Computed values

Task: estimate the r2SCAN meta-GGA result for Sr2Os4GeP3 [Amm2, No. 38].
Answer: maximum first-shell Os–neighbour separation r_max 2.466 angstrom